Simulation summary

## MnPt4Ni5 in P4/m, neutral Pt vacancy, 30-atom cell
optPBE-vdW results
density of states within about 0.4 eV of the Fermi energy: 1.392 states/eV per atom
spin polarisation of the electronic states near the Fermi level: -15.14 %
net magnetic moment of the simulation cell (spin only): 21.28 Bohr magnetons
largest atomic spin magnetic moment: 3.370 Bohr magnetons

## CuInPd2 in #123
r2SCAN+SOC results
density of states within about 0.4 eV of the Fermi energy: 0.238 states/eV per atom

## Mg5Sr in #123, Zr_Sr, site fraction 1/9
PBEsol results
remark: doubtful
density of states within about 0.4 eV of the Fermi energy: 0.492 states/eV per atom

## RhAgP2O8 in C2/m, neutral P vacancy, 36-atom cell
HSE06 results
density of states within about 0.4 eV of the Fermi energy: 0.007 states/eV per atom
net magnetic moment of the simulation cell (spin only): 1 Bohr magnetons
largest atomic spin magnetic moment: 0.782 Bohr magnetons

## Zr3TaSi2 in Fmm2, W substituting for Ta, 1 in 6
HISS results
density of states within about 0.4 eV of the Fermi energy: 0.347 states/eV per atom

## HfSTe7Zr3 in #156, Y_Hf, site fraction 1/4
SOGGA results
density of states within about 0.4 eV of the Fermi energy: 0.288 states/eV per atom

## WTiMo2Se8 in Imm2, neutral Mo-on-Se antisite (site 1 of 4), 24-atom cell
SG4 results
remark: doubtful: the cells may differ in a second way, such as a distortion that only some of them made, so their differences needn't come from the stated change
density of states within about 0.4 eV of the Fermi energy: 0.295 states/eV per atom

## Cr4Mo5 in #139, W_Mo (14-fold site), 6.67% W-doped
HSE06 results
density of states within about 0.4 eV of the Fermi energy: 0.461 states/eV per atom

## LaRhGa5 in P4/mmm, In substituting for Ga (12-fold site), 1 in 20
HSE12s results
density of states within about 0.4 eV of the Fermi energy: 0.268 states/eV per atom

## TaSe2 in P-6m2, O substituting for Se (site 3 of 4), 12.5% O
HSEsol results
density of states within about 0.4 eV of the Fermi energy: 0.549 states/eV per atom

## Sr2CaIr in Pnma, neutral Xe interstitial, 32-atom cell
OFR2 results
density of states within about 0.4 eV of the Fermi energy: 0.558 states/eV per atom

## GeMn2S4 in #227, neutral Ge_Mn, supercell of 28 atoms
HSE06 results
density of states within about 0.4 eV of the Fermi energy: 0.073 states/eV per atom
spin polarisation of the electronic states near the Fermi level: -2.91 %
net magnetic moment of the simulation cell (spin only): 34.47 Bohr magnetons
largest atomic spin magnetic moment: 4.503 Bohr magnetons

## AsLa8S3Te4 in #166
r2SCAN+SOC results
density of states within about 0.4 eV of the Fermi energy: 0.458 states/eV per atom

## Se2TaTe2Zr in #164, neutral Ta_Te, supercell of 24 atoms
rVV10 results
density of states within about 0.4 eV of the Fermi energy: 0.485 states/eV per atom

## AgAl5CoRu3 in #8, neutral V_Ru (next to 1 Ag, 7 Al, 2 Co and 4 Ru), supercell of 30 atoms
r2SCAN+rVV10 results
density of states within about 0.4 eV of the Fermi energy: 0.406 states/eV per atom
spin polarisation of the electronic states near the Fermi level: -20.27 %
net magnetic moment of the simulation cell (spin only): 7.599 Bohr magnetons
largest atomic spin magnetic moment: 2.227 Bohr magnetons

## Ag2Ba5Sn in #69
SOGGA11 results
density of states within about 0.4 eV of the Fermi energy: 0.932 states/eV per atom

## Ag4Ge3SnSr2 in #21, Li_Ag (site 1 of 3), site fraction 1/12
r2SCAN+rVV10+SOC results
density of states within about 0.4 eV of the Fermi energy: 0.404 states/eV per atom

## Al2NbPd9 in #123
mTASK results
density of states within about 0.4 eV of the Fermi energy: 0.404 states/eV per atom

## BaO12W4 in #229
optB88-vdW results
density of states within about 0.4 eV of the Fermi energy: 0.168 states/eV per atom

## BaPt4Ge12 in Im-3, Al substituting for Pt, 1 in 8
PBEsol results
density of states within about 0.4 eV of the Fermi energy: 0.453 states/eV per atom

## ZrTiTe4 in P2/m, neutral Zr-on-Ti antisite, 24-atom cell
TM results
density of states within about 0.4 eV of the Fermi energy: 0.407 states/eV per atom

## OPtTi3 in #140, neutral V_O, supercell of 40 atoms
BLYP results
density of states within about 0.4 eV of the Fermi energy: 1.035 states/eV per atom

## As3Mg4 in #220, neutral V_Mg, supercell of 56 atoms
HSE06 results
density of states within about 0.4 eV of the Fermi energy: 0.470 states/eV per atom

## NbMoS2Se2 in Imm2, I substituting for S (next to 3 Nb), 25% I
rVV10 results
density of states within about 0.4 eV of the Fermi energy: 0.315 states/eV per atom

## AuBi2Zr6 in #157
PBEsol results
density of states within about 0.4 eV of the Fermi energy: 0.739 states/eV per atom

## Co4Ga5Rh in #123, neutral V_Co (next to 6 Co and 8 Ga), supercell of 40 atoms
r2SCAN results
density of states within about 0.4 eV of the Fermi energy: 0.415 states/eV per atom
spin polarisation of the electronic states near the Fermi level: 14.79 %
largest atomic spin magnetic moment: 0.794 Bohr magnetons

## AlNb2Ru6Ti3 in #25, neutral V_Nb (site 1 of 2), supercell of 24 atoms
HISS results
remark: doubtful: the average over energy may be far from the value at the Fermi level itself, and can even change the other way
density of states within about 0.4 eV of the Fermi energy: 0.241 states/eV per atom

## In3La3Rh2 in #189
r2SCAN results
density of states within about 0.4 eV of the Fermi energy: 0.702 states/eV per atom
Voigt–Reuss–Hill shear modulus: 24.62 GPa
VRH Young's modulus: 66.18 GPa
second-order elastic constant C11: 100.7 GPa
second-order elastic constant C12: 60.28 GPa
second-order elastic constant C13: 56.84 GPa

## C3N3Si2Ti8 in #164, Sn_Si, 16.7% Sn-doped
OFR2 results
density of states within about 0.4 eV of the Fermi energy: 0.339 states/eV per atom

## C6Cs2FeMnN6 in #139, P_C, site fraction 1/12
rMS-RPBEl results
density of states within about 0.4 eV of the Fermi energy: 0.075 states/eV per atom
spin polarisation of the electronic states near the Fermi level: -32.83 %
net magnetic moment of the simulation cell (spin only): 1 Bohr magnetons
largest atomic spin magnetic moment: 0.913 Bohr magnetons

## MoP2 in #36, Sb_P (4-fold site), site fraction 1/24
HISS results
density of states within about 0.4 eV of the Fermi energy: 0.108 states/eV per atom

## Al10Cu3Ru2 in #2
r2SCAN results
density of states within about 0.4 eV of the Fermi energy: 0.382 states/eV per atom